First-principles data

formula, symmetry, case, functional, remark, result
MgGeTeO6, "P-31c, No. 163", "missing magnesium atom (v_Mg), chemical potentials set by the host's decomposition products", r2SCAN with HSE06 band edges, -, formation energy with Fermi level in mid gap 4.08 eV
YZnGe, "P63/mmc, No. 194", "neutral missing germanium atom (v_Ge), Ge-rich conditions", r2SCAN meta-GGA, -, unrelaxed formation energy 3.16 eV
monoclinic hafnia, -, "arsenic diffusing interstitially, q = -1", RPA+ on r2SCAN's orbitals, this method missed its lab check, migration barrier (within the (1 0 0) plane) 1.93 eV
brezinaite (Cr3S4), C2/m, "(001) surface, ending in half a plane of Cr over S", r2SCAN meta-GGA, -, outer atoms move out from slab middle (Cr) -1.03 Å
(0001)-oriented BaSrPd2P2 surface, "P-3m1, No. 164", terminated by half a plane of Ba over PdP, r2SCAN meta-GGA, -, surface energy 1.03 J/m²
(101)-oriented sillimanite-type lithium zinc fluorosulfate surface, -, terminated by half a plane of Li over F, r2SCAN meta-GGA, -, surface energy 0.68 J/m²
(011)-oriented LaY7O12 surface, "I212121, No. 24", "terminated by YO3 over 2 Y, from the bulk band edges", HSE06 hybrid DFT, -, ionization energy 5.72 eV
(10-11)-oriented LiMg4Os2H13 surface, "P63/mmc, No. 194", terminated by MgH over MgH3, r2SCAN meta-GGA, -, filled surface states above valence top 0.27 eV; empty surface states below conduction bottom 1.19 eV; tensile surface stress averaged over directions 0.3 N/m
luzonite-type InGa3P4, -, phosphorus-on-indium antisite defect (P_In), r2SCAN with HSE06 band edges, -, unpaired electrons (charge +2) 0.00; unpaired electrons (charge +1) 1; unpaired electrons (charge 0) 0.00; unpaired electrons (charge -1) 1
Ca2SnS4, Pnma, "(010) surface, ending in half a plane of Ca over S", r2SCAN+rVV10, -, mean surface energy 0.73 J/m²; filled surface states above valence top 0.89 eV; mean tensile surface stress averaged over directions 0.3 N/m
Cu3Nb(PO4)4, Pm, "(011) surface, ending in O over O and P", r2SCAN meta-GGA, -, work function 6.94 eV
SrBi6O4(PO4)4, "P-1, No. 2", "bismuth-on-strontium antisite defect (Bi_Sr), defect formation energy minimized over growth conditions", r2SCAN with HSE06 band edges, -, formation energy with Fermi level in mid gap -1.11 eV
Bi6TeO12, "R-3, No. 148", "carbon incorporated on the oxygen sublattice (C_O), 18f (0.04, 0.17, 0.88), growth conditions giving the lowest defect formation energy", r2SCAN+rVV10 with HSE06 band edges, further charges may be stable, formation energy with Fermi level at valence band top (charge +2) 2.71 eV; formation energy with Fermi level at valence band top (charge +1) 4.68 eV; formation energy with Fermi level at valence band top (charge 0) 6.78 eV; formation energy with Fermi level at valence band top (charge -1) 9.09 eV; formation energy with Fermi level at valence band top (charge -2) 10.69 eV
(111)-oriented Ba2ZrTaO6 surface, "Fm-3m, No. 225", terminated by half a plane of Zr over BaO3, r2SCAN meta-GGA, -, tensile surface stress averaged over directions -0.7 N/m
Na8Ga2O7, "P21/c, No. 14", "magnesium incorporated on the sodium sublattice (Mg_Na), Wyckoff 4e, x = -0.0, y = 0.23, z = 0.13", r2SCAN with HSE06 band edges, further charges may be stable, transition level above valence band (+1/0) 3.90 eV; transition level below conduction band (+1/0) 0.08 eV
Mg2CdSeS2, Cmc21, Mg vacancy, r2SCAN+rVV10 with HSE06 band edges, further charges may be stable, transition level above valence band (+4/+2) 0.00 eV; transition level below conduction band (+4/+2) 3.44 eV; transition level above valence band (-1/-2) 1.96 eV; transition level below conduction band (-1/-2) 1.48 eV
brannerite-type zinc metavanadate, -, interstitial vanadium, r2SCAN with HSE06 band edges, further charges may be stable, emission width at 300 K (hole capture at charge +3) 0.54 eV
LaCuO3, R-3c, "(10-14) surface, ending in O over LaCuO", r2SCAN meta-GGA, -, surface energy 1.23 J/m²
Sr4As2O, "I4/mmm, No. 139", nitrogen incorporated on the oxygen sublattice (N_O), r2SCAN+rVV10 with HSE06 band edges, further charges may be stable, emission width at 300 K (electron capture at charge 0) 0.31 eV
SbO(AsO4), P212121, interstitial As, r2SCAN with HSE06 band edges, further charges may be stable, emission width at 300 K (electron capture at charge +2) 0.71 eV
Y2Fe17C3, R-3m, "(01-12) surface, ending in Fe3C over 3 Fe", r2SCAN meta-GGA, -, work function 4.13 eV
BaMoO3(SeO3), "P21/c, No. 14", potassium incorporated on the barium sublattice (K_Ba), r2SCAN with HSE06 band edges, -, transition level above valence band (0/-1) 1.08 eV; transition level below conduction band (0/-1) 3.34 eV
MgZn3S4, "P-43m, No. 215", excess electron self-trapped as a small polaron, r2SCAN meta-GGA, no self-trapped carrier was found, trapping energy 0.00 eV
(10-12)-oriented CaZn2Sb2 surface, "P-3m1, No. 164", terminated by Sb over Zn, r2SCAN+rVV10, -, tensile surface stress averaged over directions 0.2 N/m
rutile tin dioxide, "P42/mnm, No. 136", zinc incorporated on the tin sublattice adjacent to antimony incorporated on the tin sublattice (Zn_Sn–Sb_Sn), HSE06 hybrid DFT, the host may rearrange around Zn_Sn(+2), binding energy (positive if they attract) (Fermi level at the valence band's top) -0.22 eV
chromium thiophosphate (CrPS4), "C2/m, No. 12", -, r2SCAN+rVV10, -, layer net moment 3 μB per formula unit; layer thickness between outermost nuclei 3.70 Å; layer spacing in the crystal 6.15 Å; shortest contact between layers 3.60 Å
Y4GeTe4, C2/m, "interstitial Te, in the growth that favours it most", r2SCAN+rVV10 with HSE06 band edges, further charges may be stable, formation energy with Fermi level in mid gap 2.64 eV
(001)-oriented Ti8N5 surface, "P-4m2, No. 115", terminated by Ti2N over Ti and N, r2SCAN meta-GGA, -, work function 3.48 eV
6H-silicon carbide, -, "cobalt incorporated on the silicon sublattice (Co_Si), Wyckoff 2b, x = 1/3, y = 2/3, z = 0.17, at the chemical potential limit most favourable to the defect", r2SCAN with HSE06 band edges, -, formation energy with Fermi level at valence band top (charge +1) 2.43 eV; formation energy with Fermi level at valence band top (charge 0) 3.77 eV; formation energy with Fermi level at valence band top (charge -1) 5.58 eV; formation energy with Fermi level at valence band top (charge -2) 7.86 eV
zircon-type hafnium silicate, -, phosphorus incorporated on the silicon sublattice adjacent to phosphorus incorporated on the silicon sublattice (P_Si–P_Si), HSE06 hybrid DFT, some electrons of P_Si–P_Si(-4) may be the host's own; P_Si–P_Si(-4) may not be converged; some electrons of P_Si(-3) may be the host's own, binding energy (positive if they attract) (P_Si(-3) + P_Si(-1) → P_Si–P_Si(-4)) -0.28 eV
(100)-oriented RhIr5B4 surface, "C2/m, No. 12", terminated by 2 Ir over B, r2SCAN meta-GGA, -, outer atoms move out from slab middle (Ir) -0.03 Å
β-RbNdMo2O8, -, molybdenum-on-neodymium antisite defect (Mo_Nd), r2SCAN with HSE06 band edges, -, unpaired electrons outside 4f shells (charge +3) 0.00; unpaired electrons outside 4f shells (charge +2) 1; unpaired electrons outside 4f shells (charge +1) 2; unpaired electrons outside 4f shells (charge 0) 3; unpaired electrons outside 4f shells (charge -1) 2